DFT results

compound & space group & theory & remark & ΔH$_f$ [eV atom⁻¹] \\
\hline
Rb$_2$TeBr$_3$ClI$_2$ & Cm & LAK & doubtful: it includes the strain energy of another functional's geometry & -1.27 \\
NbSr$_2$O$_4$ & I4/mmm & r2SCAN & - & -3.04 \\
PdNbHf & P4/nmm & r2SCAN & - & -0.45 \\
AgCdTi$_4$ & Pmmn & HSE06 & doubtful: it includes the strain energy of another functional's geometry & -0.05 \\
Mg2Hf2Pt3 & R-3m & HSE06 & doubtful: it includes the strain energy of another functional's geometry & -1.01 \\
Ti3Fe2Ga & P4/mmm & SevenNet-0 (machine-learned potential) & - & -0.46 \\
PbCaO$_3$ & Pnma & PBEsol+D3(BJ) & doubtful: it includes the strain energy of another functional's geometry & -1.96 \\
Ga$_2$AuIrLa & P4/nmm & LDA & doubtful: it includes the strain energy of another functional's geometry & -0.69 \\
Al$_3$CuPd$_2$La$_3$ & P$\bar{6}$2m & r2SCAN & - & -0.70 \\
Ca6Zn5Sn & Immm & r2SCAN & - & -0.33 \\
MnFeAu4Ag12 & P-1 & HSE06 & doubtful: it includes the strain energy of another functional's geometry & -0.02 \\
PdLaP & P6$_3$/mmc & SG4 & doubtful: it includes the strain energy of another functional's geometry & -1.33 \\
Au$_6$RuHf$_2$ & C2/m & r2SCAN+SOC & doubtful: it includes the strain energy of another functional's geometry & -0.43 \\
Cr4AgZnTe8 & F-43m & HSE06 & doubtful: it includes the strain energy of another functional's geometry & -0.49 \\
IrMoZrHf & F$\bar{4}$3m & r2SCAN & - & -0.60 \\
CuSrBaSi$_2$O$_7$ & P2$_1$ & r2SCAN+D4 & - & -2.84 \\